- reaction ScCl<sub>2</sub>(SH)(g) + e⁻ → ScCl<sub>2</sub>⁻(g) + SH(g): B2GP-PLYP-D3(BJ)//ωB97X-D3(BJ) (remark: not checked against measurements) thermochemical threshold energy at 0 K 2.48 eV
- an adlayer of BH on Ni(111), 0.85 nm² cell: optB88-vdW//rev-vdW-DF2 (remark: not checked against measurements) mean formation energy per adsorbate (1.2 per nm², against BH3(g) and H2(g)) -1.39 eV, mean formation energy per adsorbate (4.7 per nm², against BH3(g) and H2(g)) -1.44 eV, mean formation energy per adsorbate (7.1 per nm², against BH3(g) and H2(g)) -1.45 eV, mean formation energy per adsorbate (9.4 per nm², against BH3(g) and H2(g)) -1.46 eV, mean formation energy per adsorbate (11.8 per nm², against BH3(g) and H2(g)) -1.42 eV, mean formation energy per adsorbate (14.2 per nm², against BH3(g) and H2(g)) -1.35 eV
- monoclinic HfO2(010) between W(110) electrodes, W atom (bonded to 2 O at 2.08 to 2.22 Å and 8 W at 2.67 to 3.26 Å; in the electrode's outer plane) in a stack: r2SCAN ΔSCF (remark: atoms' shifts narrowly missed their lab check; one small model of the interface) core-level W 4f7/2 binding energy (from the Fermi level, calibrated to one measured line) 31.19 eV, core-level W 4f binding-energy shift (relative to the mean line inside the electrode) 0.16 eV
- a-InGaZnO<sub>4</sub> (cooling rate 3 K/ps), Ga atom (bonded to 4 O; 3.82 Å from the defect) at an O vacancy (charge +2; the missing O was bonded to 3 In; nearest metals In at 2.3 Å, In at 2.6 Å, In at 2.7 Å, Ga at 2.8 Å and Ga at 3.1 Å): HSE06 on r2SCAN geometries (remark: such values missed their lab check; a learned potential made the glass; the sign means little, as η is near 1) quadrupole coupling C_Q of ⁷¹Ga 15.1 MHz